First-principles data

ordered PtSe0.25S0.75Te, sheet by HSE06@PBE (remark: doubtful) → electron affinity 4.93 eV
GaIn2P2As [P3m1] by GGA-PBEsol → calculated HOMO-LUMO gap 0.054 eV